crystal	symmetry	case	experimental value	theory	remark	result
Hf3ZrAs4O2	Amm2	-	-	DFT (r2SCAN)	-	ΔEf -1.63 eV per atom
Al3 As3 Ga5 N5	#6	-	-	hybrid DFT (HSE06)	-	calculated bandgap energy 0.00 eV
A15 niobium-tin	#223	+3% biaxial strain parallel to (001)	unstrained Nb3Sn (Cr3Si type, Pm-3n): density 8.92 g/cm³ (from X-ray cell, X-ray density)	DFT (r2SCAN)	-	density ρ 8.554 g/cc; mean distance to the closest neighbouring atom 2.696 Å; shortest bond length from Nb to its first coordination sphere 2.586 Å; longest Nb–neighbour distance in the first coordination sphere 3.338 Å; strain component in the direction normal to (001) -2.449 %
scandium gallium aluminum nitride (Sc3GaAl3N7)	#160	-1% uniaxial strain parallel to [1-100]	-	hybrid DFT (HSE06)	-	calculated minimum vertical band gap 3.092 eV
Br3 Ge1	#148	-	-	r2SCANh	-	calculated minimum vertical band gap 3.875 eV
Ir3Sn4	C2/m	-	-	DFT (PBEsol)	-	shortest bond length from Sn to its first coordination sphere 2.630 Å; longest Sn–neighbour distance in the first coordination sphere 3.048 Å
K2NaNF6	Fm-3m	-	-	r2SCAN+D3(BJ)	doubtful	reciprocal of the direction-averaged inverse hole effective mass 6.789 m_0
magnesium chloride	-	2D slab, in-plane strain: -0.5%, biaxial	-	DFT (r2SCAN)	-	valence band maximum below the vacuum level 8.62 eV
Lu2ScNbO7	Cm	-	-	DFT (r2SCAN)	-	avg. NN distance at the Sc site (4 neighbors) 2.007 Å
Cu3 K1 Li1 Na1 P2	#160	-	-	DFT (PBEsol)	-	ΔEf -0.34 eV per atom
Ba2MnCrO6	Fm-3m	at 10 GPa	-	DFT (r2SCAN)	-	near-Fermi-level density of states (DOS, window half-width ≈ 0.2 eV) 0.534 states/eV per atom; spin polarization near EF 100 %; largest atomic spin magnetic moment 2.650 μ_B
magnesium hafnium nitride (MgHf4N5)	#71	-	-	hybrid DFT (HSE06)	-	calculated bandgap energy 0.00 eV